Computed values

a-La$_{0.88}$Si$_{0.12}$O$_{1.174}$N$_{0.258}$ was studied in r2SCAN with HSE06's shift (remark: a learned potential made the glass), where its calculated Tauc band gap equals 3.28 eV and its RI at 633 nm equals 2.162.
Within DFT-r2SCAN, amorphous Sn74Si26 oxide (remark: a learned potential made the glass) is found to have a zero-frequency dielectric constant of 11.9.